First-principles data

Co substituting for Al at the Σ3 (112)[1-10] symmetric tilt grain boundary in CsCl-type RuAl, 4.59 solute atoms per nm² / DFT-PBEsol / magnetic moment of the Co impurity 1.39 Bohr magnetons
Co solute at the Σ13(510)[001] symmetric tilt grain boundary of fcc Cu, substituting for Cu, 1.02 solute atoms per nm² / DFT-PBEsol / magnetic moment of the Co impurity 1.68 Bohr magnetons
Co substituting for Si at the Σ3 (112)[1-10] symmetric tilt grain boundary in fluorite CoSi2, 0.96 solute atoms per nm² / DFT (r2SCAN) (remark: the functionals differ on the solute's moment) / magnetic moment of the Co impurity 1.50 Bohr magnetons
Co at the (11-21)[1-100] symmetric tilt grain boundary in hcp Ru, substituting for Ru, 2.39 solute atoms per nm² / DFT (LDA) (remark: the functionals differ on the solute's moment) / magnetic moment of the Co impurity 0.13 Bohr magnetons
Co substituting for Ni at the Σ3 (112)[1-10] symmetric tilt grain boundary in CsCl-type NiAl, 4.98 solute atoms per nm² / DFT-PBEsol (remark: the solute's site lies off the boundary plane; the functionals differ on the solute's moment) / magnetic moment of the Co impurity 0.00 Bohr magnetons
bcc W Σ7(321)[-111] symmetric tilt GB with Co solute, substituting for W, 5.32 solute atoms per nm² / DFT-PBEsol (remark: the solute changed the boundary's structure; the functionals differ on the solute's moment) / magnetic moment of the Co impurity 0.00 Bohr magnetons
cobalt-containing Σ = 5 (001) twist boundary in face-centred cubic Rh, substituting for Rh, 1.38 solute atoms per nm² / DFT (LDA) / magnetic moment of the Co impurity 1.45 Bohr magnetons